Calculated properties

SevenNet-0 (machine-learned potential) run on HfZrSeSTe2 (space group C2/m) (remark: doubtful: it includes the strain energy of another functional's geometry) finished: formation energy = -1.1 eV/atom
TM run on YMn4Al8 (space group I4/mmm), neutral V(Mn), pure-element reservoirs, 26-atom supercell (remark: doubtful: it includes the strain energy of another functional's geometry) finished: formation energy = 2.1 eV
r²SCAN run on Hg4Mg8TeS7Se4 (space group P3m1) finished: mean electron effective mass = 0.14 m_e
r²SCAN run on Ti3Nb2Al2C3 (space group R-3m), neutral C(i), periodic cell with 40 atoms finished: largest shift of a host atom = 0.191 Å
LDA run on Ti2NbSi6 (space group C222), neutral H(i), periodic cell with 36 atoms finished: density of states within about 0.4 eV of the Fermi level = 0.305 states/eV per atom
PET-OMat-S (machine-learned potential) run on VPdNi4 (space group F-43m), Au substituting for Pd, 1 in 4 finished: substitution energy = 0.2 eV
LDA+SOC run on Y3LuCu4C4 (space group I-42m) (remark: doubtful: it includes the strain energy of another functional's geometry) finished: formation energy = -0.2 eV/atom
PBEsol run on SmRhO3 (001) (space group Pnma), film thickness 8.0 Å finished: surface energy = 1.5 J/m2
MACE-MPA-0+D3(BJ) (machine-learned potential) run on AlSeO4F (space group P-1), neutral V(Al) (site 1 of 2), pure-element reservoirs, 28-atom supercell (remark: doubtful) finished: formation energy = 13.6 eV
HSE06 run on BaZnGa (space group P63/mmc), neutral Zn(Ga), periodic cell with 24 atoms finished: density of states within about 0.4 eV of the Fermi level = 0.672 states/eV per atom
HSE06 run on NiBiAsO5 (space group P-1), neutral Bi vacancy, 32-atom cell finished: computed gap between filled and empty levels = 1.536 eV, net spin moment of the cell = 5 μB, largest spin moment on one atom = 1.745 μB
MACE-MPA-0 (machine-learned potential) run on La2Ni3Pd4 (space group Fmmm) finished: volume = 18 Å³/atom
r2SCAN+D3(BJ)-ATM run on In2Ga3P2Sb3 (010) (space group Cm), film thickness 8.5 Å finished: electron affinity = 3.9 eV
HSE06 run on NaMgLaWO6 (space group C2/m), Li(Na), 1/4 substitution finished: computed widest gap near the Fermi level = 4.699 eV, computed gap between filled and empty levels = 4.699 eV
PBEsol run on HgP2 (100) (space group Pna21), film thickness 9.8 Å finished: electron affinity = 3.7 eV
HSE06 run on FeCoSi, (010) film, thickness ~7 Å, Hf replacing the outermost Co atoms finished: net magnetic moment = 0.9 μB/atom
PBEsol run on Mn3CoAl4 (space group P4/mmm), Ge substituting for Al (12-fold site), 1 in 16 finished: density of states within about 0.4 eV of the Fermi level = 0.543 states/eV per atom, spin polarisation near the Fermi level = -31.47 %, net spin moment of the cell = 26.35 μB, largest spin moment on one atom = 2.262 μB
vdW-DF3-opt2 run on Mg4Rh7As6 (space group Im-3m) finished: density of states within about 0.4 eV of the Fermi level = 0.368 states/eV per atom
r²SCAN run on Ba5V5O14 (space group P-3m1), Ta(V) (site 2 of 3), 1/5 substitution finished: lattice constant a = 5.832 Å, lattice constant c = 12.04 Å, mean distance from the doped site to its 6 nearest neighbours = 2.004 Å, change in volume per atom = 2.131 %
PBEsol run on K2PuCl6 (110) (space group C2/m), film thickness 5.9 Å finished: largest spin moment on one atom = 3.957 μB
LDA run on NiAu4Cu3 (space group Pmmm), neutral V(Ni), pure-element reservoirs, 32-atom supercell (remark: doubtful: it includes the strain energy of another functional's geometry) finished: formation energy = 0.8 eV
mBEEF run on CrFe4Ir4 (space group I4/mmm) (remark: doubtful: it includes the strain energy of another functional's geometry) finished: energy of mixing from Fe5Ir4 and Cr5Ir4 in the I4/mmm structure = 38.07 meV/atom
HSEsol run on Ru2Si (space group C2/m), neutral Ru vacancy (12-fold site), 36-atom cell finished: density of states within about 0.4 eV of the Fermi level = 0.420 states/eV per atom
BEEF-vdW run on Ti3Ga2N (space group P4132) finished: formation energy = -0.9 eV/atom